## VNi₈ (101) surface (#139), slab thickness = 9.4 Å
GGA-PBEsol results
work function: 4.90 eV

## LaIr2Al3 (Cmcm), (110) surface, 18.5 Å film
HSE06 hybrid DFT results
work function: 3.22 eV

## Nb₃MoCN₂ (100) surface (#71), slab thickness = 8.7 Å
r2SCAN meta-GGA results
work function: 3.25 eV

## IrNi₃ (110) surface (#123), slab thickness = 5.5 Å
r2SCAN meta-GGA results
work function: 5.07 eV

## TiCo₃, (0001)-oriented slab, ca. 8 Å thick
PBEsol+SOC results
work function: 4.90 eV

## Y₆P₅As (010) surface (#12), slab thickness = 17.9 Å
GGA-PBEsol results
work function: 3.83 eV

## Sr₂Ag₂Ga (100) surface (#15), slab thickness = 10.0 Å
GGA-PBEsol results
work function: 2.53 eV

## HfZrMoZn (110) surface (#216), slab thickness = 9.3 Å
v2-sregTM results
work function: 4.27 eV

## VMo₁₁ (001) surface (#71), slab thickness = 13.2 Å
r2SCAN meta-GGA results
work function: 4.57 eV

## MgAl2B6, (10-10) film, about 14 Å thick ({11-20} on the underlying hexagonal axes), with Ga for the outermost Al
SG4 results
work function: 4.74 eV

## TaRh₃, (111)-oriented slab, ca. 11 Å thick
GGA-PBEsol results
work function: 5.07 eV

## CrRh4, (110) film, about 13 Å thick ({210} on the underlying cubic axes), with Cu for the outermost Rh
GGA-PBEsol results
work function: 4.75 eV